Simulation summary

With an optimally tuned hybrid (PBE-based), we obtain for ZnHoPO [R-3m] (remark: 4f levels left out) a computed excess of the least direct gap over the band gap, by the optimally tuned hybrid of 0.07 eV, a tuned share of exact exchange at short range of 21.9 % and a spread of the Wannier function that it's tuned on of 3.92 Å².

With r2SCAN meta-GGA, we obtain for Sn2CuMgSiAs5 [P1] a formation energy of -0.22 eV per atom.

Calculations on lead nickelate (PbNiO3) [R3c] with r2SCAN+U yield a computed gap's slope with the logarithm of the volume of 0.51 eV, a gap's slope with pressure of -3.5 meV per GPa, a computed least direct gap's slope with the logarithm of the volume of 0.07 eV and a growth of the moments for 1% more volume of 0.10 %.

Calculations on Ti7HfO16 [P-42m] with r2SCAN meta-GGA yield a bulk modulus of 198 GPa.

With G0W0 with spin-orbit coupling, we obtain for Y2O2Te [P-3m1] a computed band gap of 1.72 eV.

Calculations on Ta8Si9As7 [P4mm] with r2SCAN meta-GGA yield a bulk modulus of 171 GPa.

With r2SCAN meta-GGA, we obtain for Al4MgN4 [R-3m] a density of 3.17 g/cm³, an energy above competing phases of 187 meV/atom and a cohesive energy of 5.18 eV/atom.

Calculations on Cd2PbS3 [P-3m1] with r2SCAN meta-GGA yield a computed least direct gap of 1.73 eV and a computed band gap with spin-orbit coupling of 0.85 eV.

Calculations on Ga2ZnOs2 [I4/mmm] with r2SCAN meta-GGA yield a computed band gap of 0.00 eV.

Calculations on SnAuPt5Ni26Ge30B [Pm] with r2SCAN meta-GGA yield a shear modulus of 64 GPa and a Young's modulus of 169 GPa.

With r2SCAN+D4, we obtain for Bi5Pt2La5 [P-3m1] a volume of 31.5 Å³ per atom.

Calculations on Hf15AsO32 [P1] with r2SCAN meta-GGA yield a magnetic moment of 0.00 μB per atom.